## C interstitial at the asymmetric Σ33 (-2 -13 5)/(-3 -3 2) grain boundary in bcc Mo (misorientation angle 33.6°), rank 24 among 76 sites, lowest MLIP energy first, solute density 0.72 nm⁻²
r2SCAN results
remark: not checked against measurements
solute segregation energy with respect to the most stable solute site in bulk Mo (negative for attraction): -1.45 eV